Compound  System  Functional  Mean lattice thermal conductivity at 300 K by the Boltzmann equation in HSE06 [W/(m K)]  Lattice thermal conductivity in its worst direction at 300 K by the Boltzmann equation in HSE06 [W/(m K)]  Ratio of the best direction's lattice thermal conductivity to the worst's at 300 K by the Boltzmann equation in HSE06  Mean width of the phonons, as a share of their frequency, at 300 K by the Boltzmann equation in HSE06 [%]  Share of the lattice thermal conductivity that is tunnelling between modes at 300 K by the Boltzmann equation in HSE06 [%]  lab value
YAP (yttrium monoaluminate)  temperature: 300  Boltzmann equation in the hybrid HSE06  10.95  9.56  1.24  1.58  5.56  thermal conductivity = 11 W/(m K) (orthorhombic)